Simulation summary

Task: estimate the LDA result for monoclinic Be$_2$TeO (Cm, #8).
Answer: V/N 15.8 Å^3/atom

Task: estimate the r2SCAN result for NiAu5 (Cmmm).
Answer: V/N 16.4 Å^3/atom

Q: What does HSE06 give for tetragonal Hf$_2$GaSb$_3$ (P$\bar{4}$m2, #115)?
A: The V/N is 22.0 Å^3/atom.

Task: estimate the rVV10 result for trigonal HfZrPtS$_6$ (P3m1, #156).
Answer: V/N 21.7 Å^3/atom